Simulation summary

| Crystal | Space group | Case | Method | Wavenumber of the lowest-lying optical phonon at the Brillouin zone centre (negative if imaginary) [1/cm] |
|---|---|---|---|---|
| CoPt8 | I4/mmm | +1.5% biaxial strain in the (001) plane, other dimensions held | r2SCAN | 80.54 |
| AuY$_{2}$O$_{2}$ | I4/mmm, #139 | - | HSE06 | 50.43 |